Computed values

Crystal  Symmetry  Case  Theory  Result
tetragonal Ge4SiC  I-4m2  neutral C-site vacancy (V_C), 30-atom host supercell  HSE06  density of states within about 0.4 eV of the Fermi level 0.180 states/eV per atom
Ag2CdSnTeS2Se  Cm  -  r²SCAN  onset of strong absorption (10 per μm) 1.840 eV; reflectance at 589 nm 25.53 %; refractive index at 589 nm 2.855; extinction coefficient at 589 nm 0.690; refractive index at 193 nm 2.002; extinction coefficient at 193 nm 1.879
tetragonal Ta2CuAl5  P4/mmm  -  HSE03  density of states within about 0.4 eV of the Fermi level 0.400 states/eV per atom
tetragonal Ti5MoCo4  P4/mmm  neutral Ti-site vacancy (V_Ti) (site 1 of 3), 40-atom host supercell  HISS  density of states within about 0.4 eV of the Fermi level 0.532 states/eV per atom
Ruddlesden-Popper K3Cu2F7  -  -  HISS  largest spin moment on one atom 0.887 μB
cubic cadmium peroxide  Pa-3  N substitutional on O (N_O), 1 out of 16  HSE06  computed gap between filled and empty levels 1.226 eV; net spin moment of the cell 1 μB; largest spin moment on one atom 0.428 μB
Ta7WC4  Pm  V substituting for Ta (site 5 of 7), 1 in 14  HSE06  substitution energy 0.50 eV
monoclinic TiNbSi4(100) surface  C2/m  20.4 Å thick  r2SCAN+SOC  density of states within about 0.2 eV of the Fermi level 0.489 states/eV per atom
orthorhombic BeZnS2(100) surface  Pna2_1  15.5 Å thick  PBEsol  electron affinity 3.00 eV
orthorhombic TaPt2Ni  Pmmn  Nb substitutional on Ta (Nb_Ta), 1 out of 8  HISS  density of states within about 0.4 eV of the Fermi level 0.329 states/eV per atom
tetragonal Hf5In3(110) surface  P4/mmm  10.9 Å thick  r²SCAN  mean distance to the nearest neighbour 3.050 Å; distance between the film's outermost nuclei 9.039 Å; shortest distance between two atoms 3.009 Å
Nb3CoRu2Si3  Amm2  -  MACE-MPA-0 (machine-learned potential)  formation energy -0.66 eV per atom